{"compound": "amorphous InGaZnO4 cooled from the melt at 270 K/ps", "system": "Ga atom (bonded to 5 O at 1.88 to 1.99 Å), pristine structure from quench run 4", "method": "LAK on r²SCAN geometries", "remark": "such values missed their lab check; a learned potential made the glass", "⁷¹Ga quadrupole coupling constant (C_Q) [MHz]": 9.3}
{"compound": "Si36N22C28H54 model of a-SiCN:H at 39 at% H", "system": "reaction Si-H + HF → Si-F + H2 of one molecule with one Si-H bond, for one reaction site picked to give a low-energy transition state, where H bonded to 1 Si is displaced from Si bonded to 1 H, 2 N and 1 C, breaking a 1.49 Å bond", "method": "rev-vdW-DF2 on r²SCAN+rVV10 geometries", "remark": "the same calculation in r2SCAN+rVV10 missed its lab check on reaction energies; the glass is a bond-switching model", "reaction energy (relative to the gas-phase molecule and pristine glass, by-product in the gas phase, negative if exothermic) [eV]": -1.51}
{"compound": "adsorbate-free α-Fe2O3(01-12)", "system": "cell area 1.35 nm²", "method": "r²SCAN+rVV10", "VBM position of the slab on the absolute vacuum scale [eV]": -5.79, "conduction band edge position of the slab vs. vacuum [eV]": -4.45}
{"compound": "decomposition of surface-bound CH3C(O)2CHC(CH2)O to surface-bound CH3C(O)2CHC(CH)O and hydrogen adatom on Ru(10-11)", "method": "rev-vdW-DF2", "remark": "not checked against measurements", "energy of reaction with all species adsorbed separately [eV]": 0.06}